We ran TASK on CB4Cl6O (space group R3m) (+1.5% shear strain between [11-20] and [0001]) (remark: doubtful) and found that its m_h* (harmonic average over directions) is 5.333 m0.